First-principles data

compound	symmetry	theory	remark	magnetization M [μB per atom]
Ba₂FeSbO₆	P3m1	r2SCAN	the magnetic order is undecided	0.2
Na₂GeBr₄	Cmmm	r²SCAN+rVV10	-	0.0
Li₂Mn₄Au₃	C2	r2SCAN	-	0.0
ordered Ba₀.₅Sr₀.₅I₂	P2/m	r²SCAN+rVV10	-	0.0
BaSrSbO₃N	Imm2	r2SCAN	-	0.0
Rb₃Lu₃Te₂S₄	R3̄m	r²SCAN+rVV10	-	0.0
Pt₅Cu₄Sb	C2/m	r2SCAN	-	0.0
Lu₂Mg₂Co₁₅	R3̄m	r2SCAN	-	1.2